Relaxed structures from a DFT study of B on Ga's site at the Ga core of the 30° Shockley partial in GaAs (F-43m)

They can include metastable forms and reference structures, such as a clean host or a free molecule. Learned potentials proposed many of the starting structures, and made any amorphous part.

The defect in the dipole's cell (As288BGa287), relaxed in r2SCAN:
576
Lattice="21.4436 -19.6645 0.9696 20.3312 19.6645 -0.8532 0 0 16.0337" pbc="T T T"
As 12.494 9.41 -0.354
Ga 28.724 10.218 -0.291
As 17.193 6.14 -0.181
As 24.15 6.122 -0.153
Ga 19.515 6.945 -0.15
Ga 26.457 6.934 -0.208
As 19.487 9.398 -0.163
As 26.426 9.386 -0.212
Ga 14.827 10.221 -0.231
Ga 21.804 10.208 -0.159
As 14.854 12.681 -0.201
Ga 24.113 13.477 -0.153
As 21.912 2.852 -0.07
Ga 17.26 3.687 -0.115
Ga 24.218 3.67 -0.098
As 21.803 12.663 -0.124
Ga 17.185 13.488 -0.132
As 24.132 15.932 -0.078
Ga 22.027 0.4 0.049
As 17.253 15.941 -0.048
Ga 19.581 16.78 -0.02
As 12.97 -0.457 0.142
Ga 15.215 0.415 0.055
Ga 26.885 -2.858 0.246
Ga 12.988 -2.919 0.287
As 29.339 -6.892 0.414
Ga 10.73 -6.31 0.467
Ga 31.685 -6.003 0.525
As 10.757 -3.899 0.474
As 31.928 -3.496 0.484
As 8.392 -7.012 0.592
Ga 6.096 -2.902 0.717
B 34.044 -2.823 0.874
As 6.139 -0.427 0.858
Ga 3.901 0.444 0.964
As 41.225 -0.422 1.094
Ga 38.936 0.414 1.15
As 34.138 -0.643 1.207
As 4.219 2.886 1.202
Ga 6.581 3.689 1.267
As 6.637 6.147 1.371
Ga 34.487 3.733 1.494
As 34.526 6.175 1.528
As 32.212 2.916 1.649
Ga 8.981 6.934 1.56
Ga 11.328 10.251 1.626
As 11.427 2.81 1.685
As 13.688 6.134 1.726
Ga 29.912 6.985 1.665
As 29.893 9.426 1.69
As 9.582 -0.624 1.763
Ga 13.743 3.677 1.801
Ga 27.678 3.675 1.847
As 27.622 6.132 1.787
Ga 16.015 6.954 1.809
As 15.997 9.412 1.788
As 22.959 9.39 1.842
Ga 18.325 10.217 1.839
Ga 25.27 10.2 1.801
As 25.261 12.652 1.833
As 18.431 2.861 1.913
As 25.381 2.855 1.91
Ga 20.745 3.673 1.922
As 20.678 6.126 1.863
Ga 22.991 6.936 1.852
As 18.335 12.673 1.876
Ga 20.655 13.488 1.892
As 30.027 -0.422 1.955
Ga 25.523 0.402 2.011
As 20.703 15.943 1.976
Ga 23.02 16.775 1.957
As 16.278 -0.415 2.116
As 23.222 -0.42 2.051
Ga 11.765 0.396 2.076
Ga 18.576 0.411 2.072
As 18.734 -16.791 2.202
Ga 21.044 -15.956 2.171
As 21.108 -13.502 2.248
As 21.051 -3.685 2.194
Ga 16.411 -2.868 2.218
Ga 23.366 -2.871 2.196
Ga 16.497 -12.68 2.306
Ga 23.428 -12.681 2.261
As 16.503 -10.228 2.331
As 23.454 -10.225 2.29
Ga 18.811 -9.409 2.289
Ga 25.78 -9.409 2.335
As 18.792 -6.956 2.274
As 25.778 -6.953 2.31
Ga 21.104 -6.138 2.26
As 14.118 -3.706 2.307
As 28.108 -3.676 2.277
Ga 30.45 -2.819 2.322
Ga 32.197 0.552 2.343
Ga 14.157 -6.162 2.351
Ga 28.105 -6.129 2.382
Ga 9.555 -3.013 2.406
As 30.45 -10.254 2.49
Ga 11.878 -9.448 2.462
As 11.863 -7.004 2.493
As 32.793 -6.941 2.552
Ga 7.233 -6.204 2.612
As 35.053 -3.606 2.627
Ga 35.106 -6.09 2.716
As 7.248 -3.759 2.667
Ga 7.493 0.414 2.745
Ga 37.477 -2.881 2.879
As 2.831 -0.424 2.973
Ga 0.546 0.421 3.031
As 37.787 -0.441 3.127
Ga 35.478 0.285 3.184
As 7.796 2.828 3.26
As 35.606 2.8 3.428
Ga 10.17 3.59 3.61
As 10.163 6.076 3.597
Ga 33.38 6.975 3.552
Ga 31.097 3.803 3.657
As 31.057 6.227 3.661
Ga 12.493 6.936 3.704
As 12.492 9.411 3.657
Ga 28.738 10.217 3.714
As 14.926 2.856 3.849
As 28.842 2.852 3.835
As 17.187 6.133 3.83
Ga 26.464 6.945 3.797
As 19.486 9.398 3.846
As 26.431 9.397 3.795
Ga 14.814 10.257 3.764
As 14.823 12.732 3.779
As 21.916 2.855 3.936
Ga 17.252 3.677 3.898
Ga 24.219 3.67 3.909
As 24.158 6.125 3.854
Ga 19.51 6.943 3.86
Ga 21.805 10.212 3.85
As 21.812 12.669 3.884
Ga 17.164 13.502 3.874
Ga 24.127 13.486 3.855
As 24.175 15.946 3.929
As 17.179 15.956 3.936
Ga 22.063 0.403 4.045
Ga 28.913 0.374 3.984
Ga 19.525 16.778 3.975
As 19.767 -0.416 4.067
As 26.629 -0.426 4.059
Ga 15.057 0.411 4.09
As 22.183 -16.782 4.169
Ga 17.563 -15.986 4.218
Ga 24.512 -15.952 4.183
As 17.581 -3.691 4.219
As 24.553 -3.692 4.219
Ga 19.884 -2.868 4.188
Ga 26.881 -2.869 4.246
As 12.733 -0.436 4.199
As 17.634 -13.521 4.292
As 24.583 -13.497 4.268
Ga 19.944 -12.691 4.26
Ga 26.915 -12.684 4.334
As 19.965 -10.232 4.29
Ga 15.35 -9.419 4.347
Ga 22.282 -9.412 4.29
As 15.329 -6.969 4.339
As 22.27 -6.957 4.273
Ga 17.633 -6.144 4.28
Ga 24.593 -6.145 4.298
Ga 12.941 -2.886 4.3
As 13.051 -10.252 4.432
As 26.951 -10.223 4.355
As 29.298 -6.935 4.418
As 31.649 -3.592 4.427
Ga 29.284 -9.407 4.467
Ga 10.671 -6.147 4.485
Ga 31.628 -6.073 4.515
As 10.636 -3.666 4.499
As 8.383 -6.998 4.601
Ga 6.165 -2.903 4.72
Ga 34.021 -2.843 4.785
As 6.415 -0.439 4.816
Ga 32.266 0.62 4.837
Ga 4.088 0.416 4.935
As 41.143 -0.424 5.119
Ga 38.854 0.413 5.192
As 4.248 2.873 5.201
As 34.39 -0.447 5.26
Ga 6.596 3.677 5.261
As 6.646 6.138 5.367
Ga 34.514 3.723 5.457
As 34.538 6.17 5.53
As 32.231 2.947 5.617
Ga 8.986 6.931 5.562
Ga 11.325 10.258 5.634
As 11.385 2.788 5.716
As 13.675 6.119 5.739
Ga 29.91 6.985 5.693
As 29.893 9.426 5.704
Ga 13.723 3.655 5.819
Ga 27.673 3.678 5.823
As 27.618 6.133 5.793
Ga 16.003 6.956 5.812
As 15.985 9.42 5.784
Ga 18.316 10.219 5.843
Ga 25.267 10.196 5.811
As 25.253 12.646 5.848
As 30.249 -0.357 5.949
As 18.437 2.863 5.921
As 25.377 2.852 5.918
Ga 20.749 3.674 5.93
As 20.679 6.127 5.871
Ga 22.992 6.936 5.858
As 22.956 9.389 5.851
As 18.329 12.675 5.873
Ga 20.651 13.491 5.892
Ga 23.014 16.781 5.944
Ga 18.595 0.412 6.045
Ga 25.484 0.398 6.05
As 20.689 15.948 5.961
As 16.304 -0.42 6.063
As 23.194 -0.424 6.078
As 18.71 -16.79 6.212
Ga 21.027 -15.957 6.182
As 21.05 -3.687 6.206
Ga 16.415 -2.873 6.212
Ga 23.364 -2.874 6.204
As 21.099 -13.502 6.258
Ga 16.503 -12.675 6.31
Ga 23.419 -12.677 6.271
As 16.505 -10.224 6.343
As 23.45 -10.222 6.299
Ga 18.813 -9.408 6.3
Ga 25.777 -9.407 6.347
As 18.79 -6.955 6.288
As 25.777 -6.949 6.32
Ga 14.163 -6.165 6.344
Ga 21.103 -6.14 6.271
As 14.122 -3.712 6.285
As 28.078 -3.663 6.3
Ga 30.399 -2.786 6.344
Ga 11.625 0.385 6.272
Ga 11.878 -9.452 6.435
As 11.867 -7.009 6.433
Ga 28.106 -6.124 6.394
As 30.449 -10.259 6.497
As 32.788 -6.933 6.559
Ga 7.226 -6.217 6.631
Ga 9.52 -3.011 6.625
As 7.22 -3.776 6.715
Ga 35.125 -6.136 6.776
As 35.159 -3.681 6.843
Ga 37.511 -2.881 6.947
As 2.866 -0.417 6.909
Ga 7.349 0.434 6.946
Ga 0.575 0.42 6.984
As 37.708 -0.422 7.196
As 9.515 -0.617 7.254
Ga 35.417 0.44 7.322
As 7.757 2.854 7.289
As 35.599 2.897 7.467
Ga 10.147 3.606 7.634
As 10.153 6.085 7.61
Ga 33.377 6.981 7.554
Ga 31.09 3.714 7.657
As 31.074 6.168 7.665
Ga 12.487 6.939 7.714
As 12.492 9.412 7.665
Ga 28.726 10.214 7.721
As 28.815 2.881 7.835
As 17.188 6.151 7.836
Ga 26.459 6.932 7.807
As 26.427 9.384 7.803
Ga 14.824 10.23 7.788
As 14.846 12.69 7.817
Ga 29.003 0.437 7.912
As 14.948 2.857 7.856
As 21.914 2.851 7.946
Ga 17.258 3.695 7.901
Ga 24.22 3.668 7.918
As 24.152 6.121 7.863
Ga 19.512 6.95 7.867
As 19.48 9.405 7.854
Ga 21.799 10.212 7.858
As 21.794 12.668 7.893
Ga 17.179 13.493 7.886
Ga 24.106 13.479 7.864
As 24.118 15.934 7.939
As 26.703 -0.412 8.036
As 17.234 15.947 7.968
Ga 19.567 16.778 7.995
As 19.726 -0.415 8.085
Ga 15.215 0.416 8.072
Ga 22.029 0.398 8.066
As 22.189 -16.784 8.166
Ga 17.577 -15.961 8.239
Ga 24.518 -15.956 8.18
As 17.568 -3.686 8.23
As 24.545 -3.685 8.233
Ga 19.876 -2.867 8.198
As 12.97 -0.456 8.159
As 17.639 -13.503 8.304
As 24.586 -13.5 8.268
Ga 19.949 -12.683 8.272
Ga 26.92 -12.695 8.336
As 19.97 -10.227 8.3
Ga 22.286 -9.408 8.301
As 22.274 -6.953 8.282
Ga 17.623 -6.14 8.29
Ga 24.595 -6.14 8.308
Ga 12.988 -2.919 8.304
Ga 26.863 -2.859 8.263
As 13.032 -10.231 8.439
As 26.951 -10.231 8.362
Ga 15.34 -9.416 8.356
As 15.316 -6.963 8.35
As 29.294 -6.937 8.428
As 31.643 -3.588 8.431
Ga 29.283 -9.411 8.474
Ga 10.731 -6.311 8.484
Ga 31.622 -6.069 8.525
As 10.758 -3.9 8.491
As 8.393 -7.015 8.607
Ga 6.087 -2.903 8.734
Ga 33.998 -2.807 8.882
As 6.136 -0.428 8.874
Ga 3.898 0.442 8.98
As 41.225 -0.424 9.111
Ga 38.937 0.412 9.169
As 4.217 2.885 9.219
As 34.163 -0.364 9.281
Ga 6.579 3.688 9.284
As 6.635 6.146 9.388
Ga 34.49 3.745 9.511
As 34.53 6.186 9.544
Ga 8.98 6.933 9.578
Ga 11.326 10.26 9.643
As 11.427 2.811 9.702
As 32.192 2.991 9.678
As 13.687 6.138 9.744
Ga 29.912 6.989 9.677
As 29.894 9.428 9.703
As 9.581 -0.623 9.78
Ga 13.743 3.68 9.819
As 27.624 6.131 9.803
Ga 16.011 6.966 9.83
As 15.988 9.428 9.816
Ga 25.27 10.2 9.816
As 25.259 12.652 9.847
As 18.432 2.862 9.928
As 25.384 2.854 9.927
Ga 20.746 3.674 9.937
Ga 27.682 3.675 9.864
As 20.678 6.127 9.878
Ga 22.992 6.937 9.867
As 22.959 9.391 9.856
Ga 18.318 10.224 9.859
As 18.326 12.68 9.898
Ga 20.648 13.493 9.912
As 30.046 -0.41 9.973
Ga 25.526 0.401 10.031
As 20.682 15.948 10.002
Ga 23.006 16.775 9.977
As 16.279 -0.415 10.132
As 23.224 -0.42 10.07
Ga 11.765 0.396 10.093
Ga 18.576 0.412 10.088
As 18.73 -16.789 10.218
Ga 21.041 -15.957 10.188
As 21.054 -3.683 10.214
Ga 16.413 -2.868 10.234
Ga 23.37 -2.87 10.221
As 21.107 -13.502 10.265
Ga 16.501 -12.671 10.323
Ga 23.426 -12.683 10.278
As 16.505 -10.221 10.349
As 23.451 -10.226 10.308
Ga 18.814 -9.405 10.307
As 18.794 -6.952 10.292
As 25.771 -6.956 10.33
Ga 21.107 -6.137 10.279
As 14.119 -3.706 10.323
As 28.058 -3.679 10.313
Ga 25.776 -9.412 10.354
Ga 14.158 -6.162 10.367
Ga 28.096 -6.135 10.406
Ga 9.553 -3.013 10.421
Ga 30.376 -2.819 10.357
Ga 32.174 0.654 10.388
As 30.448 -10.255 10.508
Ga 11.881 -9.451 10.478
As 11.865 -7.006 10.509
As 32.792 -6.929 10.566
Ga 7.233 -6.207 10.627
As 7.246 -3.76 10.681
Ga 35.131 -6.136 10.788
Ga 7.492 0.414 10.761
As 35.176 -3.681 10.904
Ga 37.532 -2.89 10.959
As 2.83 -0.424 10.991
Ga 0.546 0.421 11.049
As 37.794 -0.437 11.154
Ga 35.515 0.37 11.238
As 7.796 2.829 11.277
As 35.619 2.856 11.466
Ga 10.17 3.591 11.628
As 10.164 6.078 11.616
Ga 33.385 6.978 11.574
Ga 31.084 3.847 11.692
As 31.053 6.26 11.688
Ga 12.492 6.94 11.723
As 12.492 9.417 11.676
Ga 28.739 10.216 11.73
As 17.188 6.132 11.844
Ga 26.466 6.946 11.812
As 26.432 9.397 11.81
Ga 14.814 10.258 11.814
As 14.927 2.856 11.865
As 28.845 2.859 11.857
Ga 17.252 3.677 11.913
Ga 24.221 3.671 11.925
As 24.159 6.125 11.869
Ga 19.511 6.942 11.875
As 19.487 9.398 11.86
Ga 21.805 10.212 11.866
As 14.821 12.735 11.864
As 21.812 12.669 11.899
Ga 17.163 13.502 11.907
Ga 24.127 13.486 11.871
As 24.175 15.946 11.943
Ga 28.923 0.378 12.001
As 21.918 2.855 11.951
As 17.182 15.955 12.022
Ga 19.526 16.779 12.026
As 19.768 -0.415 12.083
As 26.637 -0.421 12.082
Ga 15.057 0.411 12.106
Ga 22.063 0.404 12.063
As 22.181 -16.782 12.187
Ga 17.579 -15.963 12.24
Ga 24.511 -15.951 12.2
As 17.582 -3.69 12.236
Ga 19.884 -2.867 12.206
As 12.732 -0.436 12.215
As 17.642 -13.504 12.31
As 24.584 -13.496 12.286
Ga 19.952 -12.682 12.278
As 19.969 -10.225 12.309
Ga 22.286 -9.407 12.309
As 22.274 -6.952 12.293
Ga 17.634 -6.142 12.297
Ga 24.597 -6.141 12.322
As 24.555 -3.687 12.253
Ga 12.94 -2.887 12.315
Ga 26.882 -2.862 12.295
Ga 26.916 -12.681 12.352
As 26.953 -10.22 12.373
Ga 15.352 -9.416 12.366
As 15.33 -6.966 12.356
As 29.302 -6.927 12.438
As 31.67 -3.58 12.438
As 13.054 -10.249 12.452
Ga 29.286 -9.4 12.484
Ga 10.672 -6.148 12.5
Ga 31.631 -6.06 12.533
As 10.636 -3.666 12.514
As 8.384 -6.999 12.616
Ga 6.165 -2.904 12.734
As 6.415 -0.439 12.832
Ga 32.263 0.659 12.87
Ga 34.029 -2.833 12.951
Ga 4.089 0.418 12.952
As 41.149 -0.422 13.143
Ga 38.863 0.417 13.21
As 4.249 2.875 13.217
As 34.389 -0.42 13.268
Ga 6.597 3.68 13.278
As 6.649 6.143 13.385
Ga 34.519 3.733 13.503
As 32.23 2.981 13.64
As 34.542 6.178 13.559
Ga 8.988 6.938 13.58
As 11.385 2.787 13.733
Ga 29.907 6.994 13.723
As 29.892 9.433 13.727
Ga 11.33 10.268 13.653
Ga 13.723 3.653 13.835
Ga 27.672 3.682 13.842
As 13.676 6.117 13.755
As 27.617 6.137 13.812
Ga 16.007 6.943 13.832
As 15.995 9.403 13.81
Ga 25.269 10.195 13.827
As 18.437 2.861 13.935
As 25.376 2.855 13.936
Ga 20.749 3.673 13.945
As 20.68 6.125 13.886
Ga 22.993 6.935 13.873
As 22.959 9.387 13.865
Ga 18.323 10.212 13.862
As 25.255 12.646 13.863
As 18.339 12.668 13.894
Ga 20.659 13.487 13.912
As 30.264 -0.342 13.973
As 20.709 15.944 13.989
Ga 23.027 16.781 13.964
As 16.303 -0.42 14.079
As 23.195 -0.422 14.096
Ga 18.595 0.411 14.06
Ga 25.485 0.402 14.069
As 18.712 -16.786 14.233
Ga 21.029 -15.953 14.202
As 21.048 -3.685 14.226
Ga 16.413 -2.873 14.228
Ga 23.361 -2.872 14.23
As 21.103 -13.498 14.276
Ga 16.506 -12.671 14.332
Ga 23.424 -12.671 14.289
As 23.458 -10.215 14.317
Ga 18.814 -9.405 14.319
As 18.791 -6.953 14.306
As 25.794 -6.936 14.341
Ga 21.103 -6.138 14.29
As 14.12 -3.711 14.301
As 28.145 -3.639 14.34
Ga 11.626 0.384 14.289
As 16.507 -10.221 14.362
Ga 25.786 -9.396 14.366
Ga 14.162 -6.165 14.361
Ga 28.127 -6.101 14.421
Ga 30.506 -2.76 14.403
As 30.454 -10.249 14.514
Ga 11.879 -9.45 14.454
As 11.866 -7.008 14.45
As 32.789 -6.918 14.581
Ga 7.228 -6.218 14.646
Ga 9.522 -3.011 14.639
As 7.222 -3.776 14.728
Ga 35.099 -6.073 14.853
As 2.87 -0.416 14.928
Ga 37.469 -2.865 15.024
Ga 0.581 0.424 15.004
Ga 7.35 0.435 14.962
As 35.056 -3.579 15.124
As 37.711 -0.413 15.213
As 9.516 -0.617 15.271
As 7.758 2.854 15.305
Ga 35.394 0.377 15.358
As 35.587 2.85 15.504
Ga 10.148 3.606 15.65
As 10.154 6.086 15.626
Ga 33.374 6.984 15.577
Ga 31.095 3.708 15.689
As 31.074 6.164 15.691
Ga 12.488 6.937 15.729
Ga 29.002 0.443 15.928
As 14.948 2.855 15.872
As 28.815 2.885 15.854
As 19.725 -0.414 16.102
As 26.704 -0.411 16.053
As 22.195 -16.78 16.185
Ga 24.524 -15.949 16.197
As 17.564 -3.686 16.247
As 24.559 -3.682 16.25
Ga 19.87 -2.866 16.215
Ga 17.564 -15.981 16.261
As 17.633 -13.518 16.322
As 24.594 -13.492 16.285
Ga 19.945 -12.689 16.289
As 19.969 -10.231 16.317
Ga 22.286 -9.409 16.318
As 22.277 -6.953 16.299
Ga 17.621 -6.141 16.307
Ga 24.599 -6.137 16.324
Ga 26.929 -12.681 16.353
As 26.969 -10.212 16.379
Ga 15.339 -9.416 16.375
As 15.314 -6.963 16.368
As 13.03 -10.229 16.459
Ga 29.305 -9.378 16.49
